First-principles data

Task: estimate the optB86b-vdW result for a freestanding sheet of monoclinic ordered WS1.5Se0.5 (No. 11) (1-layer-thick film).
Answer: calculated energy band gap 1.82 eV

Task: estimate the HSE06@PBE result for the (100) surface of tetragonal ordered Si0.5Ge0.5O2 (No. 113) (film 4.4 angstroms in thickness).
Answer: calculated energy band gap 5.63 eV

Q: What does HSE06 give for the (11-20) surface of trigonal ordered Sc0.5Al0.5N (No. 156) (film 10.0 angstroms in thickness)?
A: The calculated energy band gap is 3.21 eV.

Q: What does PBE give for orthorhombic NbO8TaW2 (No. 35)?
A: The calculated energy band gap is 0.00 eV.

Task: estimate the PBEsol result for monoclinic CaF12Mg7O2 (No. 6).
Answer: calculated energy band gap 5.02 eV

Q: What does WC give for the (010) surface of orthorhombic BCo (No. 62) (film 4.6 angstroms in thickness)?
A: The calculated energy band gap is 0.00 eV.
As measured, bulk BCo (Pnma) has a band gap of 0 eV (a metal, no gap).

Q: What does revPBE give for trigonal LiNaSSe (No. 156)?
A: The calculated energy band gap is 0.63 eV.

Task: estimate the SCAN result for Ti2Cu12AlNi (Fmm2).
Answer: calculated energy band gap 0.00 eV